DFT results

According to DFT (PBEsol), TaVCSi [R3m, no. 160] has a mean density of states in a window of roughly ±0.2 eV centred on E<sub>F</sub> of 0.902 states/eV per atom.
At the rigid-ion Morse (force field) level, Mg<sub>2</sub>SnSiO<sub>6</sub> [R3, no. 146] (at the lattice parameters of Mg<sub>2</sub>GeSiO<sub>6</sub>) (remark: without LO-TO splitting) shows a highest phonon wavenumber at q = 0 (without LO–TO splitting) of 885 cm-1.